Calculated properties

Ru2Al3 (I4/mmm), Bi in solid solution, Δμi ≤ 0 and vacancy E_f ≥ 0 as the only bounds on the rich limits, no limits from other compounds
functional: optB86b-vdW on r²SCAN geometries
remark: the same calculation in r2SCAN missed its lab check; this route is in doubt
equilibrium activation energy Q for diffusion via Ru vacancies in the Ru-rich limit, measured from its lowest-energy site: 7.55 eV
Ru-rich equilibrium activation enthalpy of diffusion via V_Al, with its most stable site as the zero of energy: 2.78 eV
Al-rich equilibrium activation enthalpy of diffusion via V_Ru, with its most stable site as the zero of energy: 3.42 eV
equilibrium activation energy Q for diffusion via Al vacancies in the Al-rich limit, measured from its lowest-energy site: 4.22 eV

ruthenium aluminide (RuAl) (Pm-3m), La in solid solution, Δμi ≤ 0 and vacancy E_f ≥ 0 as the only bounds on the rich limits, no limits from other compounds
functional: PBEsol on r²SCAN geometries
remark: the same calculation in r2SCAN missed its lab check; this route is in doubt
equilibrium activation energy Q for diffusion via Ru vacancies in the Ru-rich limit, measured from its lowest-energy site: 5.26 eV
Ru-rich equilibrium activation enthalpy of diffusion via V_Al, with its most stable site as the zero of energy: 5.38 eV
Al-rich equilibrium activation enthalpy of diffusion via V_Ru, with its most stable site as the zero of energy: 2.49 eV
equilibrium activation energy Q for diffusion via Al vacancies in the Al-rich limit, measured from its lowest-energy site: 7.62 eV

ruthenium monosilicide (RuSi) (Pm-3m), Ga in solid solution, Δμi ≤ 0 and vacancy E_f ≥ 0 as the only bounds on the rich limits, no limits from other compounds
functional: RPBE on r²SCAN geometries
remark: the same calculation in r2SCAN missed its lab check; may not be converged with the cell's size; this route is in doubt
equilibrium activation energy Q for diffusion via Ru vacancies in the Ru-rich limit, measured from its lowest-energy site: 7.39 eV
Ru-rich equilibrium activation enthalpy of diffusion via V_Si, with its most stable site as the zero of energy: 1.75 eV
Si-rich equilibrium activation enthalpy of diffusion via V_Ru, with its most stable site as the zero of energy: 5.97 eV
equilibrium activation energy Q for diffusion via Si vacancies in the Si-rich limit, measured from its lowest-energy site: 2.22 eV

RuTi (Pm-3m), Na in solid solution, Δμi ≤ 0 and vacancy E_f ≥ 0 as the only bounds on the rich limits, no limits from other compounds
functional: DFT-r2SCAN
remark: this method missed its lab check; this route is in doubt
equilibrium activation energy Q for diffusion via Ru vacancies in the Ru-rich limit, measured from its lowest-energy site: 9.35 eV
Ti-rich equilibrium activation enthalpy of diffusion via V_Ru, with its most stable site as the zero of energy: 5.24 eV